Calculated properties

Calculations on substitutional Tc on the In site (Tc(In)) in bixbyite diindium trioxide (Q = +2, S = 1, In site, CN 6, avg. d(In–O) = 2.19 Å, ~C2) with DD-PBE0 on HSE06 geometries yield a total indium spin population of 0.05 electrons, a total oxygen spin population of 0.39 electrons and a total technetium spin population of 1.56 electrons.